Calculated properties

LAK on r2SCAN geometries run on InGaZnO4 (amorphous, low density, 5.53 g/cm³), O atom (bonded to 3 In and 1 Zn; 3.66 Å from the defect) at an O vacancy (charge 0; the missing O was bonded to 2 Ga and 3 Zn; nearest metals Zn at 1.7 Å, Ga at 1.7 Å, Ga at 2.3 Å, Zn at 2.4 Å and Zn at 2.5 Å) (remark: such values missed their lab check; a learned potential made the glass; the sign means little, as η is near 1) finished: oxygen-17 quadrupolar coupling C_Q = -2.93 MHz